Ir(acac)3* on Ir(111) with 5.0 O* per nm², 1.61 nm² cell, acac: acetylacetonate by rev-vdW-DF2 → shortest C-Ir distance (adsorbate C, surface Ir) 2.13 Å, shortest O-Ir distance (adsorbate O, surface Ir) 2.15 Å, longest C–C bond in the adsorbed species 1.52 Å, maximum Ir–O bond distance in the adsorbate 2.03 Å, maximum C–O bond distance in the adsorbate 1.45 Å